formula	space group	case	functional	remark	E_form [eV per atom]
trigonal FeCo3	P-3m1	P-3m1 ordering, 25% unlike pairs	LDA	doubtful: it includes the strain energy of another functional's geometry	0.09